First-principles data

With transition-state theory on optB88-vdW//r²SCAN+rVV10 (no better than guessing on published processes), we obtain for the initial uptake of MoCl5 after the inhibitor acetylacetone (enol) (100 Pa; a full layer wherever it stays) on bare TiN(100) vs. amorphous SiO2 (4.1 OH nm⁻²) (precursor gas at 10 Pa) (remark: r2SCAN+rVV10 missed its lab check on sticking probabilities; first steps on ideal surfaces, not a film's selectivity; one patch of a glass that a learned potential made; the limits are for a further step that takes 1 s or no time; the slab has a lower form; this approach missed its lab check on selectivity; uptake on SiO2 may be too low; uptake on TiN(100) may be too high) a lower bound of log10 of the TiN(100)-to-SiO2 uptake-rate ratio at 400 °C of -6.0, a lower bound of log10 of the TiN(100)-to-SiO2 uptake-rate ratio at 550 °C of -7.7, an upper-bound log10 uptake-rate ratio TiN(100)/SiO2 at 400 °C of 0.4 and an upper-bound log10 uptake-rate ratio TiN(100)/SiO2 at 550 °C of -1.2.